Within r2SCAN, Ti₂PbO₅(0 0 1) in Pmmn, orthorhombic (outermost layer Pb, subsurface 2 O and 2 Ti) is found to have a surface relaxation Δz of the outer Pb atoms (relative to the slab center, outward positive) of -0.15 Å.
Within r2SCAN, Co₄LaB₄(1 0 0) in P4₂/n, tetragonal (outermost layer half a plane of La, subsurface Co) is found to have a surface relaxation Δz of the outer La atoms (relative to the slab center, outward positive) of -0.10 Å.
The (011) surface of ScNiRu in Imma (ending in half a plane of Ru over Sc) was studied in r2SCAN, where its surface relaxation Δz of the outer Ru atoms (relative to the slab center, outward positive) equals -0.07 Å.
AlFe₃Sc₂(0001) in P6₃/mmc, hexagonal (outermost layer half a plane of Al, subsurface Sc) was studied in r2SCAN, where its surface relaxation Δz of the outer Al atoms (relative to the slab center, outward positive) equals -0.04 Å.
Within r²SCAN+U, barium manganese fluoride(0 1 0) in Cmc2₁, orthorhombic (outermost layer F, subsurface F and Ba) is found to have a surface relaxation Δz of the outer F atoms (relative to the slab center, outward positive) of -0.10 Å.
The (301) surface of LiRuO2 in Pnnm (ending in LiRuO2 over LiRuO2) was studied in r2SCAN, where its surface relaxation Δz of the outer O atoms (relative to the slab center, outward positive) equals 0.00 Å, its surface relaxation Δz of the outer Li atoms (relative to the slab center, outward positive) equals -0.03 Å and its surface relaxation Δz of the outer Ru atoms (relative to the slab center, outward positive) equals -0.24 Å.
Within r²SCAN+rVV10, the (111) surface of rock-salt ScSb in Fm-3m (ending in half a plane of Sb over Sc) is found to have a surface relaxation Δz of the outer Sb atoms (relative to the slab center, outward positive) of 0.04 Å.
Within r²SCAN+rVV10, the (11-20) surface of Ge3TeSe2 in P3m1 (ending in Ge3TeSe2 over Ge3TeSe2) is found to have a surface relaxation Δz of the outer Ge atoms (relative to the slab center, outward positive) of -0.17 Å, a surface relaxation Δz of the outer Te atoms (relative to the slab center, outward positive) of 0.14 Å and a surface relaxation Δz of the outer Se atoms (relative to the slab center, outward positive) of -0.13 Å.
dysprosium phosphide(1 1 0) in Fm3̄m, cubic (outermost layer half a plane of DyP, subsurface DyP) was studied in r2SCAN, where its surface relaxation Δz of the outer Dy atoms (relative to the slab center, outward positive) equals -0.24 Å and its surface relaxation Δz of the outer P atoms (relative to the slab center, outward positive) equals -0.05 Å.
Within r2SCAN, Al₁₀V(1 0 0) in Fd3̄m, cubic (outermost layer half a plane of Al, subsurface 2 Al) is found to have a surface relaxation Δz of the outer Al atoms (relative to the slab center, outward positive) of 0.00 Å.
Within r2SCAN, rhombohedral gallium fluoride(112̄0) (outermost layer half a plane of F, subsurface half a plane of F and F) is found to have a surface relaxation Δz of the outer F atoms (relative to the slab center, outward positive) of -0.23 Å.
CuCaAs(101̄2) in P6₃/mmc, hexagonal (outermost layer CuAs, subsurface 2 Ca) was studied in r2SCAN, where its surface relaxation Δz of the outer As atoms (relative to the slab center, outward positive) equals -0.09 Å and its surface relaxation Δz of the outer Cu atoms (relative to the slab center, outward positive) equals -0.14 Å.
Sc₂H₃P₃O₉(101̄1) in P6₃/m, hexagonal (outermost layer H, subsurface O and ScPO₂) was studied in r2SCAN, where its surface relaxation Δz of the outer H atoms (relative to the slab center, outward positive) equals 0.02 Å.
AlB2-type ytterbium diboride(101̄1) (outermost layer B, subsurface Yb) was studied in r2SCAN, where its surface relaxation Δz of the outer B atoms (relative to the slab center, outward positive) equals -0.31 Å.
The (101) surface of scheelite-type CaMoO4 in I41/a (ending in CaO over O) was studied in r2SCAN, where its surface relaxation Δz of the outer O atoms (relative to the slab center, outward positive) equals 0.17 Å and its surface relaxation Δz of the outer Ca atoms (relative to the slab center, outward positive) equals -0.31 Å.
Within r2SCAN, the (100) surface of La2Co2Ga2C in C2/m (ending in Ga (out of CoGa) over Co (out of CoGa) and La) is found to have a surface relaxation Δz of the outer Ga atoms (relative to the slab center, outward positive) of -0.29 Å.
Ruddlesden–Popper Sn₂Ba₃O₇(1 0 0) (outermost layer Sn2Ba3O7, subsurface Sn2Ba3O7) was studied in r2SCAN, where its surface relaxation Δz of the outer Ba atoms (relative to the slab center, outward positive) equals -0.12 Å and its surface relaxation Δz of the outer Sn atoms (relative to the slab center, outward positive) equals -0.07 Å.
Within r2SCAN, Zn₂AuCa₅(1 0 1) in I4/mcm, tetragonal (outermost layer half a plane of Ca, subsurface Ca and Zn) is found to have a surface relaxation Δz of the outer Ca atoms (relative to the slab center, outward positive) of -0.03 Å.
Al₅Ir₆Mn(1 0 0) in Cmmm, orthorhombic (outermost layer Al5Ir6Mn, subsurface Al5Ir6Mn) was studied in r2SCAN, where its surface relaxation Δz of the outer Ir atoms (relative to the slab center, outward positive) equals -0.11 Å, its surface relaxation Δz of the outer Al atoms (relative to the slab center, outward positive) equals 0.09 Å and its surface relaxation Δz of the outer Mn atoms (relative to the slab center, outward positive) equals 0.18 Å.
The (10-1) surface of BaCrN3 in P21/m (ending in N over Ba) was studied in r2SCAN, where its surface relaxation Δz of the outer N atoms (relative to the slab center, outward positive) equals -0.49 Å.
Within r2SCAN, PdAgF₆(0 0 1) in P1̄, triclinic (outermost layer half a plane of Ag, subsurface 3 F) is found to have a surface relaxation Δz of the outer Ag atoms (relative to the slab center, outward positive) of -1.21 Å.
Within r2SCAN, the (101) surface of GdCo2Si2 in I4/mmm (ending in half a plane of Gd over Co) is found to have a surface relaxation Δz of the outer Gd atoms (relative to the slab center, outward positive) of -0.15 Å.
Within r²SCAN+rVV10, the (10-2) surface of Hg2SnS2Br2 in P21/c (ending in S over Hg, S and Sn) is found to have a surface relaxation Δz of the outer S atoms (relative to the slab center, outward positive) of 0.05 Å.
Within r2SCAN, the (011) surface of SrAl2SiO3N2 in P212121 (ending in O over SrO) is found to have a surface relaxation Δz of the outer O atoms (relative to the slab center, outward positive) of -0.06 Å.
Within r2SCAN, zircon-type thulium phosphate(1 1 0) (outermost layer 2 O, subsurface TmP) is found to have a surface relaxation Δz of the outer O atoms (relative to the slab center, outward positive) of 0.05 Å.
Within r²SCAN+rVV10, TiBa₂As₃(1 0 0) in Cmcm, orthorhombic (outermost layer BaAs, subsurface TiAs) is found to have a surface relaxation Δz of the outer Ba atoms (relative to the slab center, outward positive) of -0.04 Å and a surface relaxation Δz of the outer As atoms (relative to the slab center, outward positive) of 0.01 Å.
Within r2SCAN, In₇Sr₁₁(1 0 0) in Fm3̄m, cubic (outermost layer In, subsurface 4 In) is found to have a surface relaxation Δz of the outer In atoms (relative to the slab center, outward positive) of -0.67 Å.
Within r2SCAN, the (10-10) surface of MoN in P63/mmc (ending in N over 2 Mo) is found to have a surface relaxation Δz of the outer N atoms (relative to the slab center, outward positive) of -0.12 Å.
Within r²SCAN+rVV10, rhombohedral bismuth telluride(0001) (outermost layer Te, subsurface Bi) is found to have a surface relaxation Δz of the outer Te atoms (relative to the slab center, outward positive) of 0.00 Å.
Within r2SCAN, Y₄CS₂(0 1 0) in Cmmm, orthorhombic (outermost layer half a plane of Y₂C, subsurface Y) is found to have a surface relaxation Δz of the outer Y atoms (relative to the slab center, outward positive) of -0.10 Å and a surface relaxation Δz of the outer C atoms (relative to the slab center, outward positive) of -0.24 Å.
CoSeO₄·5H₂O(0 1 1̄) in P1̄, triclinic (outermost layer H (out of OH₃), subsurface H (out of OH), O, half a plane of O, H, H, half a plane of O, O (out of OH), SeH, OH₂ (out of OH₃) and H) was studied in r²SCAN+U+rVV10, where its surface relaxation Δz of the outer H atoms (relative to the slab center, outward positive) equals 0.03 Å.
Within r2SCAN, the (001) surface of PtS in P42/m (ending in half a plane of Pt over 2 S) is found to have a surface relaxation Δz of the outer Pt atoms (relative to the slab center, outward positive) of -0.67 Å.